Simulation summary

We ran r2SCAN0 on Zn2CdHg2Se2Te3 (P1) (Cm order with 54% unlike pairs) and found that its calculated band gap is 1.75 eV.
We ran LMBJ on BaHfAs2O8 (P-3m1) (on the lattice of BaHfP2O8) (remark: doubtful) and found that its effective mass of electrons is 0.79 m0.